First-principles data

transition-state theory on optB88-vdW//r2SCAN+rVV10 predicts that the reaction [C2H5O]* + Hf(NMe2)4 → NMe2* + [C2H5O]Hf(NMe2)3 (Hf(NMe2)4 = tetrakis(dimethylamido)hafnium) at a full inhibitor layer of ethanol (bound by EtOH → C2H5O* + ½ H2; 5.7 per nm²) on Ru(0001) (clean surface) (1.57 nm² periodic slab, gas held at 10 Pa) (remark: not checked against measurements; from a constrained structure, not a true saddle; the separated products may be too high; the top may be a constrained point on the way into the layer; with estimated vibrations) has a lg(r_net / s⁻¹) per site, competing pathways excluded, T = 150 °C of -17.6, a lg(r_net / s⁻¹) per site, competing pathways excluded, T = 250 °C of -15.5 and a lg(r_net / s⁻¹) per site, competing pathways excluded, T = 350 °C of -14.0. optB88-vdW//rev-vdW-DF2 gives MoOF₂* → MoF₂* + O* on Mo(321) (remark: the same calculation in rev-vdW-DF2 missed its lab check) an E_TS − E_IS, with the adsorbed reactant as initial state of 0.52 eV. transition-state theory on optB88-vdW//r2SCAN+rVV10 (no better than guessing on published processes) gives the initial uptake of MoCl5 after the inhibitor imidazole (100 Pa; a full layer wherever it stays) on pristine Mo(110) compared to a-SiO₂ with a surface OH density of 4.1 per nm² (precursor pressure at the surface 10 Pa) (remark: r2SCAN+rVV10 missed its lab check on sticking probabilities; first steps on ideal surfaces, not a film's selectivity; one patch of a glass that a learned potential made; the slab has a lower form; this approach missed its lab check on selectivity; uptake on Mo(110) may be too high; uptake on SiO2 may be too low) a log10 of the uptake selectivity for Mo(110) over SiO₂ (ratio of rates) at 250 °C of 0.0, a log10 of the uptake selectivity for Mo(110) over SiO₂ (ratio of rates) at 400 °C of 0.4 and a log10 of the uptake selectivity for Mo(110) over SiO₂ (ratio of rates) at 550 °C of 1.0. DFT (PBEsol) predicts that vacancy-assisted diffusion of substitutional bismuth on silicon sites in 4H-silicon carbide (P6₃mc) (path: the lowest for long-range travel within one plane, charge +1) (remark: not checked against measurements) has a barrier height for migration of 6.97 eV.